{"formula": "clean silicon (001) surface with a 2×1 reconstruction", "case": "reaction P (adatom) + Si (top layer) → P (top layer) + Si (adatom) (incorporation of an adatom), 2.36 nm² surface cell", "xc": "HSE06-D3(BJ)//r2SCAN+rVV10", "remark": "not checked against measurements", "incorporation energy (negative if favourable) [eV]": -0.37}
{"formula": "clean GaN (11-20) facet", "case": "reaction Be (adatom) + Ga (top layer) → Be (top layer) + Ga (adatom) (incorporation of an adatom), 1.14 nm² surface cell", "xc": "r2SCAN+rVV10", "remark": "not checked against measurements", "incorporation energy (negative if favourable) [eV]": -1.82}